Relaxed structures from a DFT study of these cases:
- an O vacancy with 2 La in place of 2 Hf beside it near the interface of amorphous HfO2 on amorphous SiO2
- an O vacancy near the interface of amorphous HfO2 on amorphous SiO2

They can include metastable forms and reference structures, such as a clean host or a free molecule. Learned potentials proposed many of the starting structures, and made any amorphous part.

A periodic cell (Hf38La2O149Si35, charge +3, net moment 1 μB), relaxed in r2SCAN:
224
Lattice="11 0 0 0 11 0 0 0 24.3671" pbc="T T T"
O 6.955 3.659 0.048
Si 7.957 2.381 0.136
Hf 7.988 7.372 0.093
Hf 3.258 10.713 0.213
O 0.875 8.56 0.515
O 1.16 3.315 0.553
Hf 4.331 7.557 0.865
O 7.048 1.258 0.976
O 9.274 2.87 1.011
Hf 10.539 4.658 1.067
Hf 10.752 10.188 1.124
O 6.225 8.049 1.245
O 1.497 0.248 1.285
O 9.046 8.726 1.367
O 8.669 5.861 1.475
Hf 7.246 10.099 1.49
O 3.937 0.864 1.837
O 3.359 9.249 1.836
O 9.176 0.217 1.904
Hf 2.236 2.098 1.978
O 0.601 5.863 2.283
O 3.424 6.667 2.444
O 4.122 3.364 2.526
Hf 5.628 1.954 2.659
O 0.303 1.755 2.909
O 0.188 9.135 2.936
O 5.74 10.789 2.912
Hf 9.222 1.986 2.992
O 7.359 3.05 2.953
Hf 1.601 7.627 3.107
O 9.766 4.151 3.216
Hf 7.858 5.035 3.196
O 7.582 9.245 3.291
Hf 9.312 8.345 3.393
O 1.497 3.445 3.484
Hf 3.688 10.428 3.461
Hf 3.977 5.093 3.671
O 5.944 5.515 3.676
O 2.572 1.019 3.883
O 8.385 0.687 4.267
Hf 0.298 5.031 4.306
O 8.341 6.722 4.33
O 10.911 7.133 4.393
O 2.769 8.667 4.4
O 5.45 1.725 4.629
O 2.147 5.908 4.558
Hf 1.269 1.963 5.072
La 6.659 10.287 5.098
O 10.171 2.331 5.163
O 3.709 3.791 5.274
O 5.941 8.098 5.447
O 9.302 9.208 5.353
O 4.366 10.254 5.377
O 7.619 4.435 5.46
O 4.403 6.154 5.619
O 0.513 0.126 5.766
Hf 6.477 6.202 5.761
Hf 9.53 0.365 5.869
O 1.227 3.888 5.915
O 10.127 5.276 5.99
Hf 4 8.312 6.123
Hf 9.812 7.285 6.173
Hf 4.499 2.245 6.312
Hf 9.04 3.547 6.531
Hf 2.76 5.163 6.631
O 2.528 1.67 6.675
O 8.28 1.674 6.781
O 8.034 6.874 7.04
O 5.003 0.353 7.207
O 0.396 8.013 7.153
O 2.671 9.662 7.443
O 3.127 7.013 7.485
Hf 0.745 10.017 7.454
O 5.793 2.96 7.652
O 0.1 3.104 7.775
O 9.662 10.549 7.772
O 5.039 8.742 7.88
O 3.392 3.771 7.991
O 1.214 5.533 8.018
O 5.858 5.816 8.043
O 8.832 4.228 8.43
La 6.907 0.989 8.524
Hf 1.949 2.254 8.574
O 0.877 0.548 8.797
Hf 1.657 7.399 8.826
Hf 7.816 6.081 8.924
Hf 3.98 10.229 8.997
Hf 10.816 4.65 9.224
Hf 5.105 4.062 9.317
O 9.808 6.498 9.263
O 3.547 1.261 9.375
Hf 4.952 7.374 9.376
O 0.413 9.005 9.509
O 3.189 8.455 9.716
O 6.985 7.635 9.81
O 5.939 10.259 9.76
O 8.728 1.46 9.852
Hf 10.105 10.933 9.88
O 3.858 5.788 9.953
O 1.341 3.482 10.205
O 6.883 4.764 10.218
O 6.027 2.351 10.255
O 1.074 6.278 10.508
O 9.046 9.333 10.658
Hf 7.981 3.121 10.825
Hf 10.38 7.729 10.912
O 3.909 3.601 10.998
O 9.886 3.814 10.956
Hf 7.034 9.284 11.174
O 10.946 0.819 11.336
O 3.808 10.541 11.275
Hf 4.193 1.629 11.437
O 5.1 8.226 11.351
Hf 2.604 5.083 11.512
O 8.967 6.696 11.898
Hf 0.291 2.628 11.951
O 7.392 10.991 12.09
Si 4.159 9.255 12.217
O 2.375 1.883 12.342
O 7.816 2.53 12.632
O 0.321 7.995 12.572
O 5.407 1.53 12.93
O 1.108 4.356 12.948
O 3.526 5.904 13.012
Si 6.986 1.195 13.096
O 7.285 8.21 13.057
O 2.93 8.659 13.058
O 5.28 9.725 13.344
Si 8.418 7.038 13.368
O 0.366 1.981 13.827
Si 1.876 1.43 13.872
O 1.958 10.853 13.973
O 7.731 5.807 14.131
Si 0.079 7.647 14.136
O 9.714 4.173 14.218
Si 6.156 8.668 14.219
O 9.474 7.772 14.348
Si 0.304 4.587 14.423
Si 4.344 6.02 14.407
O 5.363 7.304 14.445
Si 2.312 9.363 14.403
O 7.376 0.856 14.608
O 5.101 4.596 14.603
O 0.506 6.172 14.573
O 2.863 2.146 14.896
O 0.979 8.672 14.975
Si 8.447 4.718 15.121
O 7.037 9.37 15.366
O 3.44 9.344 15.547
O 7.265 3.77 15.723
O 0.775 3.938 15.813
O 3.473 6.259 15.761
Si 7.694 10.837 15.799
Si 5.648 3.888 15.972
O 9.268 10.948 16.18
O 5 2.428 16.279
Si 3.444 1.998 16.404
O 9.179 5.424 16.368
O 0.356 1.483 16.815
O 3.106 0.523 16.941
Si 3.401 9.953 17.05
Si 0.951 2.989 17.115
O 6.949 0.264 17.153
O 5.111 4.811 17.211
Si 4.206 6.172 17.221
Si 10.056 0.692 17.404
O 2.554 2.959 17.359
O 5.29 7.348 17.474
O 4.834 9.85 17.686
Si 8.953 5.725 17.936
O 2.408 9.062 17.952
O 7.609 6.53 18.134
O 9.209 1.833 18.217
Si 6.214 10.352 18.245
O 3.087 6.441 18.36
O 10.203 6.598 18.445
O 0.212 3.505 18.467
O 10.397 10.571 18.525
Si 6.449 7.491 18.598
O 7.031 9.003 18.612
O 8.758 4.361 18.766
Si 2.611 7.861 19.03
Si 9.738 3.126 19.052
O 5.974 0.235 19.553
O 1.217 7.615 19.746
Si 10.668 7.255 19.832
Si 9.923 10.219 20.032
O 5.923 7.058 20.078
O 3.67 8.37 20.169
O 9.865 8.617 20.2
O 8.477 10.832 20.415
Si 7.056 0.544 20.686
O 9.704 2.887 20.676
O 7.214 2.139 20.772
O 10.413 6.181 21.036
O 0.015 10.887 21.046
Si 4.741 7.552 21.068
Si 8.374 2.88 21.604
O 3.921 6.312 21.719
O 7.832 4.346 22.026
O 6.413 0.025 22.07
O 5.436 8.521 22.207
Si 0.449 0.292 22.526
O 1.017 7.479 22.532
O 0.976 1.84 22.598
O 5.182 4.22 22.603
Si 10.621 6.589 22.582
O 2.572 4.105 22.755
Si 3.86 5.134 22.836
O 8.531 2.046 23.021
Si 6.12 9.764 22.987
O 1.745 10.245 22.951
Si 6.657 4.62 23.114
O 9.406 7.469 23.138
Si 1.923 2.818 23.494
Si 1.638 8.599 23.465
O 10.735 5.346 23.638
O 6.727 6.149 23.575
O 10.4 10.898 23.666
O 3.224 8.564 23.793
O 7.467 9.361 23.821
O 3.012 1.813 24.181
O 5.206 10.299 24.247
O 3.927 5.872 24.277

A periodic cell (Hf38La2O149Si35, charge +1, net moment 1 μB), relaxed in r2SCAN:
224
Lattice="11 0 0 0 11 0 0 0 24.3671" pbc="T T T"
O 6.961 3.642 0.034
Si 7.959 2.362 0.143
Hf 7.989 7.342 0.14
Hf 3.273 10.689 0.203
O 1.161 3.283 0.524
O 0.875 8.535 0.502
Hf 4.341 7.529 0.853
O 7.051 1.239 0.955
O 9.278 2.842 1.011
Hf 10.538 4.63 1.082
Hf 10.757 10.159 1.14
O 6.234 8.025 1.241
O 1.509 0.206 1.268
O 9.053 8.694 1.383
O 8.667 5.819 1.48
Hf 7.268 10.1 1.52
O 3.943 0.836 1.814
O 3.389 9.21 1.786
O 9.175 0.193 1.893
Hf 2.244 2.064 1.971
O 0.605 5.833 2.251
O 3.456 6.643 2.417
O 4.123 3.327 2.527
Hf 5.631 1.918 2.711
O 0.304 1.725 2.888
O 0.189 9.109 2.925
O 5.771 10.8 2.882
Hf 9.242 1.97 3.006
O 7.369 3.018 2.955
Hf 1.601 7.572 3.087
O 9.788 4.124 3.213
Hf 7.877 5.001 3.249
O 7.59 9.237 3.313
O 1.488 3.418 3.405
Hf 9.32 8.336 3.427
Hf 3.645 10.381 3.441
Hf 3.995 5.059 3.679
O 5.964 5.486 3.677
O 2.581 1.015 3.874
O 8.408 0.663 4.26
Hf 0.331 4.994 4.332
O 8.367 6.708 4.338
O 10.919 7.099 4.394
O 2.694 8.64 4.367
O 2.168 5.912 4.485
O 5.471 1.697 4.68
Hf 1.296 2.014 5.068
La 6.63 10.293 5.13
O 10.189 2.331 5.175
O 4.425 10.136 5.207
O 3.789 3.778 5.282
O 5.994 8.05 5.45
O 9.339 9.196 5.367
O 7.671 4.42 5.452
O 4.403 6.148 5.595
O 0.528 0.145 5.765
O 1.262 3.919 5.828
Hf 6.472 6.172 5.788
Hf 9.547 0.36 5.868
O 10.142 5.26 6.027
Hf 4.013 8.296 6.062
Hf 9.825 7.254 6.186
Hf 4.529 2.218 6.398
Hf 9.075 3.533 6.586
Hf 2.74 5.116 6.6
O 2.512 1.699 6.695
O 8.281 1.671 6.755
O 8.043 6.856 7.05
O 0.403 7.989 7.163
O 2.698 9.689 7.34
O 5 0.452 7.372
O 3.074 7.012 7.407
Hf 0.773 9.998 7.422
O 5.844 3.049 7.663
O 5.048 8.744 7.814
O 9.671 10.566 7.776
O 10.985 3.015 8.012
O 3.395 3.764 7.998
O 1.226 5.488 8.062
O 5.845 5.851 8.052
La 6.924 1.017 8.515
O 8.76 4.234 8.466
Hf 1.861 2.283 8.563
O 0.929 0.484 8.783
Hf 1.688 7.377 8.821
Hf 7.807 6.091 8.939
Hf 4.003 10.343 8.872
Hf 10.8 4.617 9.241
Hf 5.1 4.102 9.304
O 9.794 6.498 9.272
O 3.463 1.314 9.438
Hf 4.942 7.451 9.359
O 0.422 8.981 9.498
O 3.202 8.522 9.643
O 5.936 10.252 9.74
O 6.979 7.663 9.812
O 8.741 1.464 9.914
O 3.818 5.858 9.928
Hf 10.134 10.966 9.856
O 6.016 2.372 10.261
O 1.369 3.542 10.276
O 6.863 4.797 10.25
O 1.079 6.323 10.536
O 9.063 9.373 10.65
Hf 7.967 3.138 10.823
Hf 10.392 7.747 10.88
O 3.934 3.666 11.017
O 9.871 3.833 11.001
Hf 7.039 9.31 11.135
O 0.018 0.852 11.304
O 3.828 10.598 11.305
Hf 4.181 1.672 11.422
O 5.094 8.269 11.369
Hf 2.595 5.115 11.483
Hf 0.293 2.657 11.949
O 8.957 6.727 11.888
O 7.35 10.995 12.113
Si 4.158 9.308 12.221
O 2.385 1.932 12.374
O 7.799 2.545 12.639
O 0.302 8.015 12.572
O 5.385 1.563 12.95
O 1.098 4.382 12.976
O 3.506 5.934 13.019
O 7.266 8.234 13.05
Si 6.956 1.218 13.095
O 2.916 8.701 13.053
Si 8.403 7.067 13.348
O 5.24 9.748 13.404
O 0.357 2 13.837
Si 1.871 1.464 13.878
O 1.956 10.89 14.015
O 7.722 5.828 14.114
Si 0.057 7.668 14.127
O 9.704 4.187 14.241
Si 6.145 8.681 14.213
O 9.451 7.793 14.346
Si 0.295 4.611 14.428
Si 4.331 6.039 14.398
Si 2.295 9.385 14.398
O 5.366 7.31 14.46
O 7.364 0.876 14.612
O 5.082 4.61 14.607
O 0.475 6.198 14.6
O 2.842 2.178 14.926
O 0.956 8.698 14.967
Si 8.43 4.745 15.109
O 7.034 9.374 15.37
O 3.402 9.342 15.57
O 7.253 3.792 15.719
O 0.76 3.967 15.832
O 3.472 6.276 15.768
Si 7.676 10.845 15.787
Si 5.637 3.903 15.968
O 9.251 10.952 16.185
O 4.991 2.446 16.296
Si 3.434 2.015 16.419
O 9.139 5.465 16.365
O 0.346 1.494 16.813
O 3.112 0.538 16.961
O 6.924 0.27 17.142
Si 0.94 3.001 17.115
Si 3.382 9.962 17.061
O 5.11 4.823 17.217
Si 4.221 6.194 17.214
Si 10.051 0.694 17.397
O 2.541 2.967 17.383
O 5.33 7.351 17.454
O 4.815 9.841 17.702
Si 8.959 5.727 17.94
O 2.391 9.089 17.988
O 9.201 1.825 18.22
O 7.65 6.565 18.205
Si 6.198 10.363 18.24
O 3.115 6.476 18.363
O 10.24 6.556 18.446
O 0.201 3.502 18.474
O 10.412 10.572 18.512
Si 6.454 7.505 18.608
O 7.022 9.022 18.622
O 8.743 4.348 18.743
Si 9.726 3.121 19.052
Si 2.613 7.877 19.05
O 5.97 0.255 19.545
Si 10.673 7.233 19.837
O 1.224 7.591 19.759
Si 9.93 10.207 20.016
O 5.899 7.057 20.067
O 3.663 8.383 20.197
O 9.864 8.603 20.16
O 8.482 10.825 20.377
Si 7.065 0.533 20.678
O 9.698 2.89 20.673
O 7.221 2.127 20.774
O 10.395 6.17 21.041
O 0.013 10.86 21.04
Si 4.734 7.543 21.082
Si 8.374 2.875 21.614
O 3.914 6.288 21.698
O 7.827 4.342 22.017
O 6.439 10.983 22.05
O 5.459 8.494 22.207
Si 0.451 0.26 22.528
O 0.994 7.464 22.522
O 0.973 1.81 22.574
O 5.188 4.207 22.582
Si 10.6 6.57 22.597
O 2.575 4.067 22.72
Si 3.855 5.106 22.822
O 1.747 10.214 22.929
O 8.538 2.039 23.019
Si 6.147 9.738 22.993
Si 6.656 4.612 23.117
O 9.381 7.448 23.139
Si 1.922 2.787 23.478
Si 1.639 8.573 23.457
O 10.722 5.321 23.634
O 6.718 6.139 23.579
O 10.402 10.864 23.662
O 3.227 8.522 23.758
O 7.482 9.342 23.832
O 3.018 1.78 24.143
O 5.206 10.285 24.211
O 3.912 5.838 24.255

A periodic cell (Hf38La2O149Si35, charge -1, net moment 1 μB), relaxed in r2SCAN:
224
Lattice="11 0 0 0 11 0 0 0 24.3671" pbc="T T T"
Si 8.101 2.46 0.114
O 7.253 3.862 0.065
Hf 8.046 7.523 0.082
Hf 3.405 10.633 0.125
O 1.462 3.132 0.388
O 0.92 8.686 0.637
O 7.049 1.41 0.826
O 9.445 2.773 0.961
Hf 4.397 7.452 0.985
Hf 10.946 4.386 1.09
O 6.26 8.129 1.105
O 1.766 0.168 1.179
O 9.138 8.95 1.207
Hf 7.31 10.205 1.422
Hf 10.844 10.447 1.419
O 4.031 0.854 1.744
O 8.538 6.506 1.824
O 3.658 9.228 1.81
O 9.005 0.263 2.005
Hf 2.271 1.999 2.004
O 0.721 5.872 2.123
O 4.063 3.277 2.331
Hf 5.666 2.001 2.419
O 3.353 6.633 2.496
O 0.255 1.379 2.62
O 9.715 4.331 2.852
O 5.911 10.919 2.868
O 7.395 3.083 3.05
O 5.727 5.432 3.032
O 0.129 9.075 2.973
Hf 9.369 2.011 3.055
Hf 9.267 8.096 3.087
O 1.486 3.523 3.205
Hf 7.66 5.188 3.196
Hf 1.579 7.545 3.195
O 7.62 9.177 3.152
Hf 3.845 10.451 3.391
Hf 3.829 4.891 3.641
O 2.671 1.019 3.861
Hf 0.221 4.882 4.2
O 10.777 6.973 4.224
O 2.781 8.811 4.349
O 5.409 1.99 4.413
O 8.106 6.813 4.441
O 8.196 1.078 4.453
O 2.064 5.885 4.549
O 10.281 2.831 4.772
Hf 1.296 2.055 4.958
La 7.006 10.072 5.078
O 3.285 3.383 5.183
O 7.266 4.596 5.223
O 9.286 9.07 5.247
O 0.255 0.409 5.311
O 4.526 10.565 5.302
Hf 7.139 2.576 5.362
O 5.622 8.027 5.418
O 4.515 5.466 5.524
O 9.896 5.242 5.789
O 1.004 3.917 5.973
Hf 6.303 6.254 5.985
Hf 9.633 7.189 6.015
Hf 4.274 1.696 6.151
Hf 3.831 8.736 6.194
Hf 2.686 4.995 6.589
Hf 10.534 10.165 6.551
O 2.282 1.564 6.756
Hf 9.978 3.52 6.803
O 8.45 2.294 6.885
O 5.765 2.794 7.017
O 3.038 7.043 7.033
O 0.132 8.24 6.962
O 7.977 6.957 7.135
O 2.556 9.577 7.586
O 4.722 0.429 7.692
O 5.049 8.727 7.927
O 8.983 10.391 7.861
O 3.409 3.798 8.049
O 1.127 5.786 8.015
O 0.376 0.258 8.091
O 5.833 5.832 8.066
La 6.95 0.851 8.252
O 0.221 3.15 8.317
O 9.175 4.568 8.338
Hf 1.644 7.831 8.436
Hf 1.578 1.749 8.666
Hf 7.919 6.062 8.964
Hf 3.975 10.23 9.111
Hf 5.017 4.035 9.247
Hf 5.01 7.389 9.435
Hf 10.997 4.905 9.463
O 3.195 1.119 9.632
O 9.765 6.606 9.585
Hf 10.069 10.783 9.617
O 3.193 8.324 9.705
O 0.399 9.027 9.652
O 5.984 10.244 9.848
O 8.656 1.294 9.907
O 7.016 7.577 9.929
O 5.923 2.267 10.038
O 6.975 4.607 10.05
O 3.998 5.75 10.011
O 0.375 1.128 10.459
O 1.47 3.712 10.457
O 1.125 6.348 10.656
Hf 7.956 2.958 10.76
O 9.103 9.338 10.782
O 9.837 3.711 10.963
O 4.012 3.607 11.061
Hf 10.558 7.797 11.059
Hf 7.104 9.283 11.179
Hf 4.198 1.63 11.412
O 5.131 8.207 11.448
O 3.825 10.489 11.387
Hf 2.655 5.131 11.469
Hf 0.348 2.627 11.809
O 9.168 6.711 12.157
O 7.399 10.925 12.245
Si 4.201 9.226 12.312
O 2.411 1.818 12.381
O 7.724 2.515 12.615
O 0.368 8.19 12.803
O 5.375 1.486 12.968
O 1.038 4.26 13.012
Si 6.949 1.177 13.139
O 3.489 5.892 13.1
O 7.323 8.208 13.143
O 2.993 8.585 13.171
Si 8.491 7.097 13.53
O 5.269 9.719 13.475
O 0.254 1.73 13.609
Si 1.795 1.31 13.817
O 1.89 10.737 14.016
O 9.635 4.113 14.286
O 7.753 5.889 14.31
Si 0.08 7.675 14.295
Si 6.177 8.652 14.268
Si 0.226 4.554 14.406
Si 4.332 6.032 14.449
O 5.375 7.293 14.52
Si 2.335 9.284 14.485
O 0.409 6.136 14.601
O 9.487 7.86 14.575
O 7.381 0.905 14.672
O 5.097 4.61 14.657
O 2.69 2.029 14.941
Si 8.427 4.713 15.204
O 1.089 8.549 15.203
O 7.033 9.369 15.438
O 3.478 9.374 15.625
O 7.234 3.773 15.81
O 0.713 3.861 15.779
O 3.481 6.264 15.829
Si 7.664 10.846 15.828
Si 5.613 3.879 16.009
O 4.923 2.425 16.245
O 9.229 10.901 16.275
Si 3.376 1.969 16.398
O 9.213 5.352 16.464
O 0.335 1.432 16.852
O 3.12 0.524 17.053
Si 0.912 2.958 17.089
Si 3.396 9.95 17.126
O 6.873 0.296 17.153
O 5.086 4.776 17.278
Si 4.227 6.168 17.272
O 2.512 2.955 17.355
Si 10.043 0.65 17.468
O 5.346 7.316 17.503
O 4.806 9.808 17.814
Si 8.992 5.699 18.013
O 2.392 9.059 18.02
O 9.193 1.812 18.246
O 7.693 6.58 18.19
Si 6.201 10.373 18.27
O 0.181 3.508 18.431
O 3.116 6.455 18.418
O 10.272 6.513 18.545
Si 6.499 7.517 18.621
O 7.058 9.039 18.606
O 10.416 10.562 18.612
O 8.73 4.339 18.837
Si 9.738 3.109 19.063
Si 2.628 7.864 19.099
O 5.985 0.293 19.552
O 1.244 7.623 19.835
Si 10.707 7.205 19.932
O 5.98 7.097 20.097
Si 9.912 10.165 20.11
O 3.701 8.361 20.215
O 9.846 8.553 20.22
O 8.455 10.79 20.412
Si 7.081 0.595 20.678
O 7.309 2.182 20.701
O 9.796 2.871 20.673
O 10.529 6.123 21.127
Si 4.802 7.573 21.109
O 10.947 10.783 21.182
Si 8.449 2.916 21.579
O 4.054 6.284 21.735
O 6.407 0.124 22.047
O 7.943 4.399 21.951
O 5.475 8.62 22.163
O 1.119 1.746 22.474
Si 0.521 0.222 22.621
O 2.772 4.002 22.632
O 5.367 4.22 22.635
Si 10.725 6.473 22.704
O 1.137 7.324 22.731
Si 4.001 5.085 22.847
O 1.784 10.118 22.924
O 8.576 2.082 22.971
Si 6.206 9.83 22.959
Si 6.83 4.722 23.098
O 9.531 7.395 23.184
Si 2.199 2.637 23.317
O 6.845 6.263 23.468
Si 1.676 8.545 23.615
O 10.762 5.174 23.684
O 7.599 9.434 23.671
O 3.32 1.582 23.775
O 10.541 0.032 23.857
O 3.294 8.475 23.858
O 3.993 5.788 24.288
O 5.391 10.368 24.254

A periodic cell (Hf38La2O149Si35), relaxed in r2SCAN:
224
Lattice="11 0 0 0 11 0 0 0 24.3671" pbc="T T T"
Si 8.128 2.513 0.035
O 1.368 3.147 0.404
Hf 3.544 10.441 0.385
O 7.059 1.487 0.701
O 6.406 8.181 0.945
O 9.432 2.756 0.961
O 1.139 8.405 0.955
Hf 10.837 4.361 1.05
Hf 4.685 7.191 1.231
O 9.2 9.017 1.166
Hf 7.348 10.223 1.312
Hf 10.828 10.503 1.575
O 8.556 6.535 1.722
O 1.922 10.839 1.738
O 4.075 0.762 1.949
Hf 2.323 1.999 2.01
O 4.07 9.159 2.002
O 8.995 0.293 2.075
O 0.613 5.806 2.129
Hf 5.69 1.964 2.343
O 4.034 3.275 2.353
O 3.196 6.595 2.479
O 0.236 1.432 2.564
O 5.642 5.727 2.646
O 6.235 0.085 2.72
O 9.614 4.338 2.841
O 7.316 3.167 3.01
Hf 1.41 7.499 3.023
Hf 9.196 8.097 3.035
O 7.52 9.09 3.041
Hf 9.316 2.068 3.06
Hf 7.555 5.285 3.055
O 0.011 9.119 3.063
O 1.498 3.544 3.233
Hf 3.295 10.315 3.42
Hf 3.648 4.896 3.616
O 2.683 1.19 3.988
Hf 0.132 4.883 4.194
O 10.671 6.957 4.178
O 5.45 1.868 4.382
O 8.047 6.823 4.36
O 2.527 8.71 4.376
O 8.153 1.185 4.517
O 1.962 5.843 4.536
O 10.23 2.873 4.766
La 6.856 10.172 4.793
Hf 1.222 2.121 4.985
O 7.049 4.719 5.071
O 4.359 10.522 5.115
O 3.259 3.427 5.221
O 9.127 9.109 5.22
O 0.205 0.431 5.266
Hf 7.056 2.744 5.282
O 4.453 5.557 5.396
O 5.595 8.093 5.391
O 9.796 5.254 5.809
Hf 4.131 1.613 5.979
O 0.936 3.954 6.003
Hf 6.209 6.332 6.015
Hf 9.546 7.224 5.954
Hf 3.783 8.729 6.177
Hf 10.394 10.209 6.486
Hf 2.641 5.022 6.587
O 2.217 1.603 6.772
O 8.331 2.397 6.841
O 5.731 2.574 6.805
Hf 9.921 3.551 6.835
O 0.026 8.299 6.914
O 2.963 7.062 6.976
O 7.933 6.925 7.117
O 4.73 0.317 7.502
O 2.513 9.606 7.531
O 8.886 10.452 7.849
O 4.981 8.672 7.896
O 3.482 3.918 8.043
O 1.097 5.825 8.049
O 0.298 0.246 8.054
O 5.764 5.847 8.082
La 6.9 0.901 8.254
O 0.198 3.156 8.322
O 9.118 4.53 8.409
Hf 1.569 7.892 8.374
Hf 1.503 1.713 8.689
Hf 7.888 6.086 8.972
Hf 3.952 10.235 9.042
Hf 4.94 4.119 9.386
Hf 10.978 4.907 9.493
Hf 4.949 7.396 9.456
O 3.211 1.127 9.555
O 9.737 6.615 9.57
O 0.346 9.027 9.629
Hf 9.999 10.777 9.593
O 3.128 8.358 9.656
O 5.943 10.268 9.79
O 8.61 1.329 9.875
O 6.968 7.604 9.901
O 5.88 2.301 10.008
O 6.929 4.661 10.095
O 3.944 5.794 10.126
O 0.33 1.099 10.445
O 1.451 3.682 10.459
Hf 7.951 3.007 10.748
O 1.049 6.303 10.748
O 9.054 9.332 10.755
O 9.833 3.711 10.989
O 3.962 3.607 11.141
Hf 10.531 7.797 11.066
Hf 7.059 9.297 11.159
Hf 4.182 1.61 11.406
O 5.092 8.232 11.425
O 3.8 10.499 11.366
Hf 2.575 5.117 11.569
Hf 0.334 2.595 11.815
O 9.152 6.705 12.147
O 7.383 10.946 12.187
Si 4.174 9.246 12.307
O 2.382 1.768 12.359
O 7.712 2.527 12.589
O 0.335 8.234 12.8
O 5.377 1.481 12.949
O 1.037 4.234 13.01
Si 6.958 1.18 13.119
O 7.307 8.205 13.11
O 3.446 5.897 13.161
O 2.977 8.595 13.166
Si 8.476 7.098 13.521
O 5.268 9.726 13.452
O 0.25 1.718 13.618
Si 1.793 1.292 13.821
O 1.884 10.727 14.057
O 9.633 4.116 14.292
O 7.747 5.89 14.306
Si 0.067 7.684 14.286
Si 6.174 8.655 14.251
Si 0.22 4.553 14.404
Si 4.329 6.038 14.485
O 5.367 7.304 14.514
Si 2.337 9.27 14.504
O 7.458 0.873 14.628
O 0.404 6.138 14.551
O 9.473 7.859 14.566
O 5.107 4.622 14.672
O 2.717 2.03 14.909
Si 8.429 4.726 15.212
O 1.088 8.527 15.208
O 7.057 9.357 15.405
O 3.499 9.342 15.625
O 7.248 3.775 15.814
O 0.734 3.854 15.757
Si 7.714 10.822 15.804
O 3.499 6.269 15.873
Si 5.628 3.878 16.017
O 4.952 2.414 16.221
O 9.267 10.841 16.313
Si 3.408 1.955 16.368
O 9.213 5.381 16.465
O 0.368 1.407 16.834
O 3.152 0.508 17.014
O 6.889 0.279 17.101
Si 0.946 2.936 17.057
Si 3.432 9.936 17.123
O 2.544 2.94 17.323
O 5.102 4.757 17.297
Si 4.25 6.154 17.311
Si 10.092 0.622 17.486
O 5.375 7.298 17.543
O 4.834 9.81 17.831
Si 9.016 5.689 18.029
O 2.429 9.05 18.021
O 9.219 1.798 18.212
Si 6.247 10.367 18.245
O 7.724 6.565 18.259
O 0.221 3.501 18.389
O 3.135 6.44 18.452
O 10.309 6.48 18.568
O 7.091 9.032 18.613
Si 6.526 7.51 18.661
O 10.505 10.614 18.699
O 8.768 4.31 18.825
Si 9.788 3.087 19.021
Si 2.652 7.862 19.109
O 6.093 0.319 19.507
O 1.262 7.663 19.845
Si 10.737 7.211 19.934
O 5.998 7.098 20.139
O 3.711 8.343 20.239
O 9.848 8.543 20.198
Si 9.995 10.153 20.182
O 8.558 10.822 20.501
O 9.906 2.829 20.625
Si 7.156 0.616 20.66
O 7.391 2.202 20.67
Si 4.809 7.565 21.142
O 10.629 6.157 21.163
O 0.064 10.608 21.328
Si 8.559 2.918 21.52
O 8.088 4.421 21.847
O 4.072 6.282 21.814
O 6.394 0.173 21.995
O 5.448 8.66 22.165
O 1.343 1.599 22.48
O 5.512 4.247 22.527
Si 0.697 0.096 22.727
Si 10.823 6.51 22.73
O 2.941 3.885 22.765
O 8.682 2.113 22.929
Si 4.135 5.042 22.884
O 1.315 7.188 22.914
Si 6.227 9.868 22.897
Si 6.973 4.782 22.968
O 9.758 7.599 23.165
O 1.896 9.959 23.214
O 7.022 6.333 23.284
Si 2.223 2.589 23.439
O 7.664 9.491 23.529
O 10.65 5.197 23.678
Si 1.856 8.345 23.88
O 10.762 0.076 24.014
O 3.46 8.335 24.135
O 5.451 10.439 24.218
O 3.148 1.535 24.257
O 7.379 3.967 24.34
Hf 8.159 7.598 24.31
O 4.235 5.683 24.351
